DFT (PBEsol) run on rutile-type TiO2–SnO2 superlattice with (100) interfaces, 3/3 cation-layer stacking, stress-free (remark: not checked against measurements) finished: energy relative to 0.5 rutile TiO2 + 0.5 rutile SnO2 = 69.8 meV per formula unit